compound; space group; case; experimental value; method; remark; result
SnSiGe2O8; P-1, No. 2; -; -; DFT-LDA; doubtful: it includes the strain energy of another functional's geometry; E_form -2.22 eV/atom
sinoite (disilicon dinitride oxide); -; (110)-oriented surface, 9.4 Å slab; -; HSE06 hybrid DFT; -; ionization potential (IP) 7.66 eV
Mg3H2Cl4; -; (100) film, about 7 Å thick (on the ordered crystal's own axes), with F for the outermost Cl; -; PBE+D3(BJ); -; calculated lowest direct bandgap 4.738 eV
InGaSSe; R3m, No. 160; ultrathin sheet, thickness 1 layer; -; HSE06 hybrid DFT; -; calculated VBM–CBM gap 2.28 eV
argutite (germanium dioxide); -; neutral O interstitial, 24-atom supercell; undoped GeO2 (rutile, P42/mnm): band gap 4.68 eV; HSE06@PBE; -; "calculated largest Eg near the Fermi energy 3.039 eV; calculated energy gap between occupied and unoccupied states 3.039 eV"
zirconium nitride (ZrN); I4/mmm, No. 139; C incorporated on the N sublattice, 12.5% C-doped, under -3% (001) epitaxial strain; -; DFT (PBE); -; "unit-cell edge length a 3.153 Å; lattice parameter c 4.679 Å; ⟨dNN⟩ (dopant site, 6-fold coordination) 2.250 Å; lattice volume change on a per-atom basis 0.466 %"
ordered Cd0.5Hg0.5S; P-4m2, No. 115; Au incorporated on the Cd sublattice, sublattice concentration 1/8; -; DFT-LDA; -; substitution energy E_sub 2.00 eV
alumina (Al2O3); Pbcn, No. 60; -; Al2O3 (phase not stated): formation enthalpy -3.38 eV/atom (298 K); SevenNet-l3i5+D3(BJ) (machine-learned potential); -; E_form -3.02 eV/atom
W2MoGe2Si4; Fmm2, No. 42; (100)-oriented surface, 9.2 Å slab; -; DFT (PBEsol); -; surface energy 2.27 J m-2
TiMo2RuN2; Imm2; (100) surface, 8.3 Å film; -; r2SCAN+rVV10; doubtful: it includes the strain energy of another functional's geometry; surface energy 2.14 J m-2
germanium diselenide (GeSe2); I-42d, No. 122; neutral Ge vacancy, 24-atom supercell; undoped GeSe2 (amorphous): optical gap 2.18 eV (298 K, Tauc gap); HSE06@PBE; -; "calculated largest Eg near the Fermi energy 2.079 eV; calculated energy gap between occupied and unoccupied states 2.079 eV"
WO3; Cmcm; neutral H interstitial, 32-atom cell; undoped WO3 (phase not stated): band gap 2.8 eV (orthorhombic); MS2; -; "calculated largest Eg near the Fermi energy 1.352 eV; calculated energy gap between occupied and unoccupied states 1.352 eV"
Cs2LiCl3; Cmcm; (110) surface, 8.4 Å film; -; PBE+D3; doubtful: it includes the strain energy of another functional's geometry; surface energy 0.28 J m-2
LiBGeO4; I-4, No. 82; (100)-oriented surface, 4.5 Å slab; -; DFT (PBE); doubtful: it includes the strain energy of another functional's geometry; surface energy 1.39 J m-2
aluminum arsenide (AlAs); -; S incorporated on the As sublattice, sublattice concentration 1/16; -; DFT (PBE); -; "unit-cell edge length a 5.718 Å; ⟨dNN⟩ (dopant site, 4-fold coordination) 2.484 Å; lattice volume change on a per-atom basis -0.920 %"
PdNiGeSi; -; (010) film, about 12 Å thick (on the ordered crystal's own axes), with V for the outermost Ge; -; DFT (PBE); -; net spin moment 0.37 μ_B/atom
YGa2N3; P3m1, No. 156; neutral Y vacancy, 24-site supercell, all Δμ = 0 relative to the elemental phases; -; DFT (PBE); -; formation enthalpy 4.54 eV
WTaSi4; Cmmm, No. 65; (100)-oriented surface, 4.6 Å slab; -; DFT-LDA; -; vacuum work function 4.69 eV
Sc5InN6; P-3m1, No. 164; -; -; DFT (PBEsol); -; "C13 101.1 GPa; C33 411.9 GPa; C44 126.7 GPa; νH 0.220"
NaSnN; P63mc, No. 186; Sb incorporated on the Sn sublattice, sublattice concentration 1/8; -; r2SCAN meta-GGA; -; "unit-cell edge length a 3.333 Å; lattice parameter c 10.88 Å; ⟨dNN⟩ (dopant site, 3-fold coordination) 2.154 Å; lattice volume change on a per-atom basis 0.169 %"
InGaAlP3; Imm2; -; -; SevenNet-l3i5 (machine-learned potential); without LO-TO splitting; highest Γ-point phonon frequency 392 1/cm
ScAlO3; R32; Ga substituting for Al, 1 in 8; -; DFT (PBE); -; "unit-cell edge length a 5.123 Å; lattice parameter c 13.76 Å; ⟨dNN⟩ (dopant site, 6-fold coordination) 2.045 Å; lattice volume change on a per-atom basis 0.847 %"
ordered Hf0.75Ti0.25N; Pm-3m, No. 221; vanadium incorporated on the Ti sublattice, sublattice concentration 1/4; -; DFT (PBEsol); -; electronic density of states near the Fermi level (within about 0.4 eV) 0.389 states/eV per atom
Bi4Sb3AsSe6Te6; Pm, No. 6; -; -; PBE+D3(BJ); -; mean atomic volume 29.2 Å3/atom
tantalum disilicide (TaSi2); Fddd, No. 70; (001)-oriented surface, 10.8 Å slab; -; DFT (PBEsol); -; surface energy 2.46 J m-2
PZT 50/50 (Pb2ZrTiO6); Amm2, No. 38; (010)-oriented surface, 8.0 Å slab; -; DFT-LDA; -; electron affinity χ 3.09 eV
YSc2N3; I4/mmm, No. 139; -; -; DFT (PBE); -; electronic density of states near the Fermi level (within about 0.2 eV) 0.020 states/eV per atom
calcium magnesium silicide (CaMgSi); -; (010) surface slab, thickness ~9 Å, Pb replacing the outermost Mg atoms; -; DFT (PBE); -; electronic density of states near the Fermi level (within about 0.2 eV) 0.202 states/eV per atom
ordered GaTe0.5Se0.5; R3m, No. 160; ultrathin sheet, number of layers: 2; -; HSE06@PBE; doubtful; electron affinity χ 3.62 eV
Mg4SeTe3; P3m1; neutral Mg vacancy (site 3 of 4), under -1% of biaxial strain in the (0001) plane (on the ordered crystal's own axes), 32-atom cell; -; HSE03; doubtful; cell spin magnetic moment 1.975 μB
ZrTaC2; P4/mmm, No. 123; -; -; DFT (PBEsol); -; "ρ_calc 10.47 g cm⁻³; nearest-neighbor distance averaged over all atoms 2.263 Å; mean Ta–neighbor distance (6 nearest neighbors) 2.273 Å; mean Zr–neighbor distance (6 nearest neighbors) 2.273 Å"
chalcopyrite silver aluminum selenide; -; Hg incorporated on the Al sublattice, sublattice concentration 1/8; -; RPBE; doubtful; "cell spin magnetic moment 0.001 μB; largest on-site spin moment 0.000 μB"